Simulation summary

[RPBE//r2SCAN+rVV10] initially clean Si(111)-(2×2) adatom–rest-atom surface after adsorption of 15.6 Cl atoms per nm², removal of one surface atom as SiCl4(g), surface area of 1.53 nm² per cell (remark: not checked against measurements; a rebuilt layer, which a real surface needn't reach; an upper bound): removal energy (at the easiest site found, with any ligands taken from the surface) = -0.17 eV
[rev-vdW-DF2//r2SCAN+rVV10] initially bare GaAs(110), after adsorbing 22.2 F per nm², removal of one surface atom as AsF3(g), 1.35 nm² cell (remark: not checked against measurements; a rebuilt layer, which a real surface needn't reach; an upper bound): removal energy (at the easiest site found, with any ligands taken from the surface) = 1.83 eV
[RPBE//r2SCAN+rVV10] 13.1 Br atoms nm⁻² on initially bare Si0.5Ge0.5(100) with p(2×2) buckled dimers, removal of one surface atom as SiBr3(g), surface area of 1.23 nm² per cell (remark: not checked against measurements; a rebuilt layer, which a real surface needn't reach; an upper bound; one random arrangement of the alloy): removal energy (at the easiest site found, with any ligands taken from the surface) = 0.96 eV
[r2SCAN+rVV10] initially bare ZrN(100), after replacing 4.8 N per nm² by 3 F each, removal of one surface atom as ZrF4(g), 0.84 nm² cell (remark: not checked against measurements; a rebuilt layer, which a real surface needn't reach; an upper bound; its electronic state is in doubt): removal energy (at the easiest site found, with any ligands taken from the surface) = 3.08 eV
[RPBE//r2SCAN+rVV10] amorphous HfO2 with an initial OH density of 6.7 × 10¹⁴ cm⁻², after adsorbing 6.7 × 10¹⁴ HCl cm⁻², removal of one surface atom as H2O(g), surface area of 1.20 nm² per cell (remark: not checked against measurements; a rebuilt layer, which a real surface needn't reach; an upper bound; one patch of a glass that a learned potential made): removal energy (at the easiest site found, with any ligands taken from the surface) = 0.45 eV
[r2SCAN+rVV10] rearranged form of bare C54-TiSi2(001), after adsorbing 7.7 I per nm², removal of one surface atom as TiI2(g), 1.57 nm² cell (remark: not checked against measurements; a rebuilt layer, which a real surface needn't reach; an upper bound): removal energy (at the easiest site found, with any ligands taken from the surface) = 2.75 eV
[RPBE//r2SCAN+rVV10] 4H-SiC(000-1), with one H on each top C atom, after replacing 12.2 H per nm² by Cl, removal of one surface atom as SiCl(g), 0.98 nm² cell (remark: not checked against measurements; a rebuilt layer, which a real surface needn't reach; an upper bound; on the hexagonally stacked one of this polytype's two terraces): removal energy (at the easiest site found, with any ligands taken from the surface) = 4.59 eV
[RPBE//r2SCAN+rVV10] initially bare rutile SnO2(110), after adsorbing 9.3 H per nm², removal of one surface atom as H2O(g), 1.29 nm² cell (remark: not checked against measurements; a rebuilt layer, which a real surface needn't reach; an upper bound; sensitive to the slab's thickness): removal energy (at the easiest site found, with any ligands taken from the surface) = 0.33 eV
[RPBE//r2SCAN+rVV10] β-Si3N4(10-10) (4.5 NH2 nm⁻², 4.5 NH nm⁻²) covered with 6.0 nm⁻² of adsorbed HF, removal of one surface atom as NH3(g), surface area of 1.32 nm² per cell (remark: not checked against measurements; an upper bound): removal energy (at the easiest site found, with any ligands taken from the surface) = 0.20 eV
[rev-vdW-DF2//r2SCAN+rVV10] W(110), with half a layer of O in threefold hollows (2×1), after adsorbing 10.6 F per nm², removal of one surface atom as WOF4(g), 1.13 nm² cell (remark: not checked against measurements; a rebuilt layer, which a real surface needn't reach; an upper bound): removal energy (at the easiest site found, with any ligands taken from the surface) = 0.68 eV
[r2SCAN+rVV10] HF/anatase-TiO2(001) (coverage 3.1 nm⁻², clean starting surface), removal of one surface atom as TiF4(g), surface area of 1.28 nm² per cell (remark: not checked against measurements; a rebuilt layer, which a real surface needn't reach; an upper bound; the starting surface has a lower form): removal energy (at the easiest site found, with any ligands taken from the surface) = 6.36 eV
[rev-vdW-DF2//r2SCAN+rVV10] Ge(111) with 1 ML on-top Cl (one per top Ge) and 0.8 O/nm² adsorbed, removal of one surface atom as GeO(g), surface area of 1.25 nm² per cell (remark: not checked against measurements; a rebuilt layer, which a real surface needn't reach; an upper bound): removal energy (at the easiest site found, with any ligands taken from the surface) = 2.43 eV